Computed values

| crystal | symmetry | case | method | remark | result |
|---|---|---|---|---|---|
| SrCaMgSi2O7 | P21 | - | DFT (r2SCAN) | - | C44 60.4 GPa; C55 40.9 GPa; C66 32.9 GPa; C15 4.2 GPa; C25 2.0 GPa; C35 -0.3 GPa |
| MgZn7O8 | P3m1 | electrons | HSE06 with spin–orbit coupling | - | S (600 K, doping 1e+18 cm⁻³) -416 μV K⁻¹; S (600 K, doping 1e+19 cm⁻³) -224 μV K⁻¹; S (600 K, doping 1e+20 cm⁻³) -76 μV K⁻¹ |
| MgCd2ZnSe4 | I-4 | - | r2SCAN and r2SCAN+rVV10 | signs depend on the cell's orientation | r63^ion 0.71 pm/V; r41^ion 0.38 pm/V; r51^ion 0.04 pm/V; r13^ion 0.02 pm/V |
| chalcopyrite Ga2AsP | I-42d | - | DFT (r2SCAN) | - | Ga–P nearest-neighbor distance 2.37 Å; Ga–As nearest-neighbor distance 2.45 Å |
| Zr2IrSi2 | P4/mbm | - | DFT (r2SCAN) | - | superconducting Tc (mu* = 0.10) 0.37 K; superconducting Tc (mu* = 0.16) 0.00 K |
| GaAlSb2 | I-42d | conduction electrons | HSE06 with spin–orbit coupling | - | S (300 K, doping 1e+18 cm⁻³) -457 μV K⁻¹; S (300 K, doping 1e+19 cm⁻³) -265 μV K⁻¹; S (300 K, doping 1e+20 cm⁻³) -121 μV K⁻¹; S (300 K, doping 1e+21 cm⁻³) -45 μV K⁻¹ |
| Ba2P7I | P21/m | at 600 K | r2SCAN+rVV10 | - | lattice thermal conductivity along the a axis within a single 100 nm grain 0.65 W/(m K); phonon thermal conductivity in the b direction inside one 100 nm grain 0.64 W/(m K); grain-interior phonon thermal conductivity parallel to c at 100 nm grain size 0.63 W/(m K) |
| Sr6Te5Se | C2/m | - | r2SCAN and r2SCAN+rVV10 | - | static relative permittivity 10.4 |